- a shorted capacitor of polar (Pca21) Hf0.5Zr0.5O2 (001) between Ti-ended TiN(111) electrodes, 8 cation planes thick, ordered alloy, rock-salt TiN strained to fit the film, abrupt single-domain model, polarization counted from cubic fluorite, polarized from bottom to top, with one added H atom between cation planes 5 and 6 from the bottom, one per 79 Å², neutral cell: r2SCAN+rVV10 (remark: not checked against measurements; the film became distorted at an interface) defect formation energy of the additional H, from H$_{2}$ at 0 K, without corrections -0.04 eV, defect-induced Bader electron gain of the bottom electrode's own atoms -0.04, Bader electron transfer from the defect to the top electrode atoms -0.03, Bader charge of the added H -0.55 e